Simulation summary

Q: What does r2SCAN meta-GGA give for MnP-type PW?
A: The density of states within about 0.2 eV of the Fermi energy is 0.362 states/eV per atom.

Task: estimate the r2SCAN+D3(BJ) result for Bi3S2SbSe3Te [No. 8].
Answer: calculated electronic band gap 0.52 eV

Q: What does DFT (PBEsol) give for Ag2AlF5 [No. 123]?
A: The static k value is 14.7.

Q: What does DFT (PBEsol) give for a neutral missing C atom (site 1 of 2) in 4H-CSi [No. 186] (32-atom cell, C-rich)?
A: The energy of formation is 3.98 eV.

Q: What does SCAN give for a neutral Cs vacancy in CsRbH2 [R-3m] (28-atom cell, from the pure elements) (remark: doubtful: it includes the strain energy of another functional's geometry)?
A: The energy of formation is 3.01 eV.

Q: What does DFT (PBE) give for CCo3Ir [No. 221]?
A: The D_calc is 11.71 g cm⁻³, the mean nearest-neighbor separation is 2.047 Å, the cell parameter a is 3.780 Å, the average distance from Co to its 2 nearest neighbors is 1.890 Å and the average distance from Ir to its 2 nearest neighbors is 2.673 Å.

Q: What does DFT (PBEsol) give for a neutral missing Al atom (site 1 of 2) in Al2GaO6Sc [No. 8] (30-atom cell)?
A: The M_tot per cell is 3 μ_B and the largest local magnetic moment (spin contribution) is 0.615 μ_B.

Q: What does vdW-DF-C09 give for a nanosheet of 2H-NbS2 (3 layers)?
A: The density of states within about 0.2 eV of the Fermi energy is 0.859 states/eV per atom.

Q: What does DFT-LDA give for a sheet of rhombohedral Bi2Se3 [R-3m] (3 layers)?
A: The electron affinity is 5.44 eV.

Q: What does HSE06 hybrid DFT give for the (11-20) surface of Cd2Zn3S3Se2 [R3m] (8.0 Å film)?
A: The E_vac − E_VBM is 6.65 eV.

Task: estimate the revPBE result for the (001) surface of InTe [Fm-3m] (12.6 Å film).
Answer: specific surface energy 0.07 J m-2

Q: What does DFT (PBE) give for a nanosheet of SSe5SnTaZr?
A: The density of states within about 0.4 eV of the Fermi energy is 0.285 states/eV per atom and the mixing enthalpy ΔH_mix with respect to ZrTaSnS6 and ZrTaSnSe6 in the same 2D structure is 1.004 meV/atom.